Calculated properties

| crystal | space group | system | theory | remark | result |
|---|---|---|---|---|---|
| aluminum arsenide (AlAs) | - | P(i) migration, path: the lowest for long-range travel, charge +1 | DFT-r2SCAN | a rival form or path lies close; not checked against measurements | minimum eigenvalue of ΔPij = Pij(saddle) − ⟨Pij(ground state)⟩, averaged over orientations, P being the elastic dipole tensor (positive for expansion) -5.8 eV; intermediate principal value of the saddle-point elastic dipole tensor relative to the orientation-averaged ground state (positive = expansive) -2.3 eV; highest principal value of the activation elastic dipole tensor (saddle point minus orientation-averaged ground state, positive for expansion) 7.8 eV |
| two-atom system of uncharged O and Cs in free space | - | for the lowest-energy unrestricted determinant found | scalar-relativistic r2SCAN | - | net number of unpaired electrons at 0.2 Å 3; net number of unpaired electrons at 0.25 Å 3; net number of unpaired electrons at 0.3 Å 1; net number of unpaired electrons at 0.35 Å 1; net number of unpaired electrons at 0.4 Å 1; net number of unpaired electrons at 0.45 Å 1 |
| the gas-phase oxidative addition Ir(Me-amd)(CO)2 + SiH4 → IrH(Me-amd)(SiH3)(CO)2 | - | Me-amd: N,N'-dimethylacetamidinate | transition-state theory with Eckart tunneling on PBE0-D3(BJ)//ωB97X-D3(BJ) | the same calculation in ωB97M-V missed its lab check on rates; may be far slower at low pressure | log10 of the bimolecular rate constant in cm³/(molecule·s) at 100 °C (high-pressure limit) -19.7; log10 of the bimolecular rate constant in cm³/(molecule·s) at 200 °C (high-pressure limit) -18.4; log10 of the bimolecular rate constant in cm³/(molecule·s) at 300 °C (high-pressure limit) -17.6; log10 of the bimolecular rate constant in cm³/(molecule·s) at 400 °C (high-pressure limit) -17.0 |
| gas-phase protolysis Ir(C2H4)2Cp + N2H4 → Ir(NH2NH)(C2H4)2 + CpH | - | - | ωB97X-D3(BJ) | - | entropy of reaction at 298 K and 1 bar 7.9 J/(mol K); ΔZPE_rxn -3.7 kJ/mol |
| monoclinic zirconium dioxide | P21/c | F(O)-F(i) associate, global-minimum configuration found for each charge state | DFT-HSE06 | not checked against measurements | ΔV_rel (q = +1, EF = EV) 3.4 Å^3; ΔV_rel (q = +1, EF = EC) 2.8 Å^3 |
| dried amorphous SiO2 surface with strained, exposed Si and a free OH density of 1.4 nm⁻² | - | C atom (bonded to 3 H and C) of intact adsorbed Si(nPr)(OMe)3, adsorption density 0.69 nm⁻² | PBEsol ΔSCF on r2SCAN+rVV10 geometries | its lab check passed, but had no case like this; one small patch, and a learned potential made the glass; the surface is metastable, as it has a lower form | EB(C 1s) (adsorbate-free surface E_vac = 0, calibrated to one experimental line) 290.99 eV |
| gas-phase ion-pair formation e⁻ + SbCl2(OMe) → SbCl2⁻ + OCH3⁺ (rearranged) + e⁻ | - | - | r2SCAN-D4//ωB97X-D3(BJ) | not checked against measurements; a ground state's spin is unsure | 0 K thermochemical limit for the reaction 8.63 eV |
| bare (100) face of TiN | - | reaction Ru(C6H6)(chd) → Ru(chd)* + C6H6* (Ru(C6H6)(chd) = (benzene)(1,3-cyclohexadiene)ruthenium) at a full inhibitor layer of butanethiol (bound by BuSH → C4H9S* + ½ H2; 5.6 per nm²), 1.78 nm² surface unit cell, gas-phase pressure of 10 Pa | transition-state theory on r2SCAN+rVV10 | not checked against measurements; from a constrained structure, not a true saddle; its electronic state is in doubt; the final products' energy is unknown; the inhibitors move aside, over an unknown barrier; the reference layer relaxed to a lower form; with estimated vibrations | lg(r_net / s⁻¹) per site, competing pathways excluded, T = 150 °C -73.1; lg(r_net / s⁻¹) per site, competing pathways excluded, T = 250 °C -59.3; lg(r_net / s⁻¹) per site, competing pathways excluded, T = 350 °C -50.0 |
| hexagonal 4H polymorph of SmScO3 | - | no external stress | HSE06 on r2SCAN+rVV10 geometries | not checked against measurements; the 4H hexagonal cell's phonons weren't tested | E_rel (perovskite reference) 519.3 meV per formula unit |
| bare Ru(0001) surface | - | reaction [C4H10O3P]H* + HfCl4 → [C4H10O3P]HfCl3* + HCl at a full inhibitor layer of butylphosphonic acid (bound by BuPO3H2 → PC4H10O3* + ½ H2; 5.7 per nm²), 1.57 nm² periodic slab model | optB88-vdW//r2SCAN+rVV10 | not checked against measurements; a higher saddle may lie on the way; an unconfirmed saddle; the reference layer relaxed to a lower form | transition-state energy relative to the separated reactants 0.69 eV; ETS − EIS, with the adsorbed state as initial state (IS) 1.26 eV |
| amorphous InGaZnO4 generated with a cooling rate of 3 K/ps | - | Ga atom (bonded to 5 O; 3.47 Å from the defect) at interstitial H (charge +1; as a hydroxyl; nearest metals Ga at 2.5 Å, Zn at 2.7 Å, Zn at 2.7 Å, In at 2.8 Å and Zn at 2.8 Å) | DFT-r2SCAN | not checked against measurements; a learned potential made the glass; without the cell's charged background, about 0.2 eV higher per unit of positive charge; with the core hole its sign may differ | Ga 1s binding energy shift in the initial-state approximation, relative to the Ga mean in the pristine film 0.11 eV; initial-state Ga 1s core-level shift (CLS) from the same atom's binding energy in the pristine structure 0.06 eV |
| the (22-45) twin boundary in WC-type TaN | - | - | DFT-r2SCAN | not checked against measurements | Griffith work of fracture of the perfect crystal on the boundary planes 6.74 J/m2 |
| Nb on W's site in free-standing monolayer WS2 (2H) under 2% biaxial compression | - | - | rev-vdW-DF2 | depends on the cell's size; a carrier spreads over the cell; not checked against measurements | formation energy of the neutral defect, referenced to bcc Nb and bcc W -0.34 eV |
| a rearranged form of bare β-Ga2O3(010), after replacing 7.3 O per nm² by 2 Cl each | - | 1.37 nm² cell | r2SCAN+rVV10 | a rebuilt layer, which a real surface needn't reach; from a provisional projection | pre-modification mean ICOHP of the back bonds to O that survive, at surface Ga that becomes bonded to 1 added Cl -4.85 eV; post-modification mean ICOHP of surviving back bonds to O at surface Ga bonded to 1 added Cl -5.18 eV |
| Ti vacancy in a stack of orthorhombic Hf0.5Zr0.5O2 between TiN(111) electrodes with 5.6 more O per nm² | - | at interface 1, in the electrode monolayer next to the oxide, with 3 N–defect and 3 O–defect bonds, 6.3×10¹³ cm⁻² | DFT-PBEsol | one site in one model; the oxide holds a little charge at the Fermi level; only its sign was checked against measurements | ΔΦB,n (> 0 when the effective work function increases) 0.08 eV |
| amorphous Al2O3 film surface with an areal OH density of 7.2/nm² | - | reaction [C5H9O2]* + MoO2Cl2 → Cl* + [C5H9O2]MoO2Cl* at a full inhibitor layer of pivalic acid (bound by tBuCOOH + OH* → C5H9O2* + H2O; 3.6 per nm²), 1.11 nm² surface unit cell, gas-phase pressure of 10 Pa | transition-state theory on rev-vdW-DF2//r2SCAN+rVV10 | not checked against measurements; a higher saddle may lie on the way; an unconfirmed saddle; one patch of a glass that a learned potential made; the product can fall back, so it assumes a further step that takes 1 s; the slab has a lower form; with estimated vibrations | lg(r_net / s⁻¹) per site, competing pathways excluded, T = 250 °C -23.1; lg(r_net / s⁻¹) per site, competing pathways excluded, T = 400 °C -21.0; lg(r_net / s⁻¹) per site, competing pathways excluded, T = 550 °C -19.6 |
| second transition state in the aqueous cleavage of the Si-H bond of Si(NH2)3-H (a cluster model of hydrogen-rich nitride or polysilazane) by OH⁻ | - | 3 further explicit waters, etchant at 1 mol/L, associative path; at this point: Si-H breaks | B3LYP-D4/C-PCM | - | length of the Si–H bond to the leaving group 2.307 Å; magnitude of the imaginary frequency ν‡ 358 1/cm |
| an isolated pair of neutral Cl and Cd atoms | - | lowest electronic state found, the interaction energy over the bare nuclei's repulsion | scalar-relativistic r2SCAN | not checked against measurements | screening function at an interatomic distance of 0.25 Å 0.184; screening function at an interatomic distance of 0.3 Å 0.147; screening function at an interatomic distance of 0.35 Å 0.118; screening function at an interatomic distance of 0.4 Å 0.0943; screening function at an interatomic distance of 0.5 Å 0.0630; screening function at an interatomic distance of 0.6 Å 0.0443 |
| gas-phase dissociative electron attachment e⁻ + ZnMe(NEt2) → Zn(NEt2)⁻ + CH3 | - | - | r2SCAN-D4//ωB97X-D3(BJ) | not checked against measurements | 0 K thermochemical limit for the reaction 1.80 eV |
| reaction MoI4(g) + 3 SiH3CH3(g) → MoSi2(s) + SiI4(g) + 9/2 H2(g) + 3 CH3(g) | - | - | ωB97M(2) with measured sublimation enthalpies and rev-vdW-DF2's formation energy of the solid | the same calculation in ωB97M-V missed its lab check | ΔHr at 298 K 2.42 eV |
| Ru_2/β-Si3N4(0001) (bare surface) | - | lowest-energy 2D structure, lying flat | r2SCAN+rVV10 | the surface is metastable, as it has a lower form | d_min(Ru-Ru) in the cluster 2.43 Å; shortest bond length to surface N 1.95 Å; net Bader charge of the cluster 0.44 e; total Hirshfeld spin moment of the cluster 2.1 μ_B; cluster–substrate binding energy excluding the relaxation of the detached cluster (positive = bound) 8.26 eV |
| bare Mo(110) | - | reaction [C6H5N]H* + MoCl5 → [C6H5N]MoCl4* + HCl at a full inhibitor layer of aniline (bound by aniline → C6H6N* + ½ H2; 2.6 per nm²), 1.54 nm² cell | r2SCAN+rVV10 | not checked against measurements; the adsorbed precursor is ionized, so this holds only at about one per cell | ETS − EIS, with the adsorbed state as initial state (IS) 1.76 eV |
| Mo3B2 | P4/mbm | - | DFT-r2SCAN | not checked against measurements | Mo s-orbital share of the PDOS at EF 1 %; Mo p-state weight in the summed PDOS at EF 1 %; Mo d-state weight in the summed PDOS at EF 89 %; B s-orbital share of the PDOS at EF 1 %; B p-state weight in the summed PDOS at EF 8 % |
| bare Si(100) in the p(2×2) buckled-dimer reconstruction | - | N atom (in C9H24HfN3; bonded to 2 C and Hf, and to Si of the surface) of the adsorbed product of the step Hf(NEtMe)4 → Hf(NEtMe)3* + NEtMe*, adsorption density 0.85 nm⁻² | r2SCAN+rVV10 | the product may have lower forms | smallest bonded N–C distance 1.48 Å; longest N-C bond distance 1.49 Å; N–Hf bond length 2.25 Å; r(N_ads–Si_surf) 1.87 Å; vertical offset Δz from the highest non-H atom of the pre-adsorption surface 1.3 Å |